| Formula | Space group | Case | Functional | WF [eV] |
|---|---|---|---|---|
| Cu8AuNi2(001) surface | C2/m, #12 | 16.5 Å film | HSE06 | 4.25 |
| SrN (strontium mononitride) | C2/m, #12 | (001) surface plane, 19.9 Å film | BEEF-vdW | 2.21 |
| Ta2NbGe2 | P4/mbm | (100) surface, 10.2 Å film | WC | 4.56 |
| MoPt2 | Immm | (100) surface, 5.5 Å film | r²SCAN | 5.05 |
| PdZn5 | P-62m | (10-10) surface, 8.2 Å film | HSE06 | 3.81 |
| ZnAu4(10-11) surface | R-3m, #166 | 10.0 Å film | PBEsol | 4.91 |
| BiSnCuCo(11-20) surface | P3m1, #156 | 6.1 Å film | PBEsol | 4.38 |
| AuNbSe2(10-10) surface | P63/mmc, #194 | 8.9 Å film | vdW-DF3-opt2 | 4.60 |
| BiSn2Ga2(101) surface | I4/mmm, #139 | 7.5 Å film | WC | 3.84 |
| Cr2GaC | R-3m | (11-20) surface, 7.1 Å film | PBEsol | 4.14 |
| Pd6SiSb2(10-10) surface | P-62m, #189 | 6.0 Å film | r²SCAN | 4.71 |
| AlAg3(001) surface | C2/c, #15 | 11.7 Å film | HSE06 | 4.58 |